Simulation summary

At the rev-vdW-DF2 level, Ga1 Hf4 Zn1(101) (P4/mcc) (film thickness 4.0 Å) shows a calculated bandgap energy of 0.00 eV.

According to r2SCAN meta-GGA, the neutral Ge self-interstitial in Co1 Ge1 Te1 (Pbca) (24-atom cell, chemical potentials of the pure elements) has a ΔEf of 3.70 eV.

According to r2SCAN+D3(BJ), a neutral vacant S site (next to 2 Cu and 1 S) in Ag1 Cu1 S6 (P-1) (32-atom simulation cell) has a near-Fermi-level density of states (DOS, window half-width ≈ 0.4 eV) of 0.312 states/eV per atom.

According to HISS, Ca1 Ru1 Sn1(100) (P4/nmm) (film thickness 13.5 Å) has a work function of 3.67 eV.

At the r2SCAN meta-GGA level, a neutral Zn-on-Mg antisite defect (next to 8 Mg and 4 Zn) in In2 Mg5 Zn1 (C2/m) (32-atom simulation cell) shows a mean outward relaxation of the nearest neighbours around the defect of -0.058 Å and a displacement d_max of the most displaced host atom of 0.134 Å.

At the HSE06 hybrid DFT level, As1 Cu2 Ni1 S4(100) (I-42m) (film thickness 7.8 Å) shows a work function of 5.22 eV.

According to DFT (PBEsol), Ti2GaC MAX phase(10-10) (film thickness 13.2 Å) has a near-Fermi-level density of states (DOS, window half-width ≈ 0.2 eV) of 0.539 states/eV per atom.

At the DFT (PBEsol) level, a neutral vacant Sc site (site 4 of 6) in In1 N8 Sc6 Y1 (R3m) (48-atom simulation cell) (remark: doubtful: the moment doesn't fit the electron count, so bands are partly filled on this k-mesh) shows a net magnetic moment of the simulation cell (spin only) of 1.643 μ_B and a maximum local spin moment of 0.268 μ_B.